low quartz (SiO2), C_{O}-C_{O} associate, charge -1, C1 symmetry, local vibrational mode: the 2nd highest of 2, shared by the defect's C and C, in a phonon gap / r2SCAN meta-GGA / fraction of the mode's kinetic energy on the other of the two defect C atoms: 0.50 / fractional contribution of one of the defect's two carbon atoms to the kinetic energy of the mode: 0.20 / greater of the fractional contributions to the mode kinetic energy from the 2 Si neighbours 1.80 Å away from the C of the defect: 0.14 / greater of the fractional contributions to the mode kinetic energy from the 2 Si neighbours 1.82 Å away from the C of the defect: 0.05 / mode KE fraction on one Si at 1.82 Å from defect C (lower of 2 values): 0.03 / mode KE fraction on one Si at 1.80 Å from defect C (lower of 2 values): 0.02
m-HfO2, H_{i}-Sn_{Hf} associate, charge -1, C1 symmetry, local vibrational mode: the highest of 3 / r2SCAN meta-GGA / mode kinetic energy fraction on the defect H: 0.97
4H-SiC [No. 186], O_{i}-N_{C} associate, 4H polytype, charge -1, Cs symmetry, local vibrational mode: the 2nd highest of 2 found about its light atoms, mostly of atoms other than the defect's O and N, in a phonon gap / r2SCAN meta-GGA (remark: further local modes may be missing) / fraction of the mode's kinetic energy on a nearby C atom (largest contribution among 4 such atoms): 0.18 / greater of the fractional contributions to the mode kinetic energy from the 2 Si neighbours 1.68 Å away from the O of the defect: 0.10 / mode KE fraction on one Si at 1.68 Å from defect O (lower of 2 values): 0.09 / normalized kinetic energy distribution (KED) weight of the C atom contributing 2nd most to the mode out of 4 nearby: 0.08 / modal KE fraction (nearby C, 3rd highest value of 4): 0.07 / mode kinetic energy fraction on the defect N: 0.06
corundum (Al2O3), H_{i}-C_{O} associate, charge -1, C1 symmetry, local vibrational mode: the 4th highest of 4, an asymmetric Al-C-Al stretch / r2SCAN meta-GGA (remark: may lie within the host's longitudinal optical band) / mode kinetic energy fraction on the defect C: 0.54 / mode kinetic energy fraction on the defect H: 0.12 / normalized kinetic energy distribution (KED) weight in the mode for a neighboring Al atom 1.89 Å away from the defect's H: 0.05 / angle between the c axis and the displacement of the defect C atom: 69 degrees
diamond cubic Si [Fd-3m], N on Si's site next to interstitial C, charge -1, C1 symmetry, local vibrational mode: the 3rd highest of 5 / r2SCAN meta-GGA / mode kinetic energy fraction on the defect C: 0.74 / fractional contribution to the mode kinetic energy from a Si neighbour 1.75 Å away from the N of the defect: 0.07 / mode kinetic energy fraction on the defect N: 0.07 / fractional contribution to the mode kinetic energy from a Si neighbour 1.96 Å away from the C of the defect: 0.06 / fractional contribution to the mode kinetic energy from a Si neighbour 2.00 Å away from the C of the defect: 0.02 / angular deviation from ⟨110⟩ of the motion of the carbon atom in the defect: 19 degrees
wurtzite GaN [P63mc], As on N's site next to interstitial H, charge +1, Cs symmetry, local vibrational mode: the highest of 4, mainly a stretch of N-H / r2SCAN meta-GGA / mode kinetic energy fraction on the defect H: 0.94 / normalized kinetic energy distribution (KED) weight in the mode for a neighboring N atom 1.03 Å away from the defect's H: 0.06 / angle between the c axis and the displacement of the defect H atom: 46 degrees
beta-Si3N4 [No. 176], O_{i}-C_{Si} associate, charge -2, C1 symmetry, local vibrational mode: the 2nd highest of 2 found about its light atoms / r2SCAN meta-GGA (remark: further local modes may be missing; may lie within the host's longitudinal optical band) / mode kinetic energy fraction on the defect C: 0.47 / normalized kinetic energy distribution (KED) weight in the mode for a neighboring N atom 1.43 Å away from the defect's C: 0.09 / normalized kinetic energy distribution (KED) weight in the mode for a neighboring N atom 1.44 Å away from the defect's C: 0.07 / angle between the c axis and the displacement of the defect C atom: 63 degrees